DFT results

Mg3Hf4Co4Cu3Sb7 in Imm2 was studied in DFT (r2SCAN), where its shear modulus equals 69 GPa and its elastic modulus (E) equals 173 GPa.
IrIn in Cmcm was studied in DFT (r2SCAN), where its shear modulus equals 42 GPa and its elastic modulus (E) equals 117 GPa.
Within DFT (r2SCAN), cubic MgBeF4 in Ia-3d, #230 is found to have a shear modulus of 27 GPa and an elastic modulus (E) of 74 GPa.
Within r2SCAN+U+rVV10, CoHPO3 in R-3 is found to have a shear modulus of 31 GPa and an elastic modulus (E) of 77 GPa.
Within r2SCAN+rVV10, tetragonal La4ThSe4S4 in I-4, #82 is found to have a shear modulus of 33.4 GPa and an elastic modulus (E) of 85.1 GPa.
tetragonal BaAc5Sb2Te3S in P4/mmm, #123 was studied in r2SCAN+rVV10, where its shear modulus equals 28 GPa and its elastic modulus (E) equals 72 GPa.
cubic Co7GeN in F-43m, #216 was studied in DFT (r2SCAN), where its shear modulus equals 96 GPa and its elastic modulus (E) equals 253 GPa.
In3Ga3As2Se6 in Pm was studied in r2SCAN+rVV10, where its shear modulus equals 20 GPa and its elastic modulus (E) equals 52 GPa.
zircon-type YPO4 was studied in DFT (r2SCAN), where its shear modulus equals 65 GPa and its elastic modulus (E) equals 171 GPa.
Within r2SCAN+rVV10, YSi3 in P-6m2 is found to have a shear modulus of 44 GPa and an elastic modulus (E) of 113 GPa.
orthorhombic Sr2YCu3O7 in Pmmm, #47 was studied in DFT (r2SCAN), where its shear modulus equals 62 GPa and its elastic modulus (E) equals 162 GPa.
Within DFT-PBEsol, orthorhombic LuFeC2 in Amm2, #38 is found to have a shear modulus of 97 GPa and an elastic modulus (E) of 248 GPa.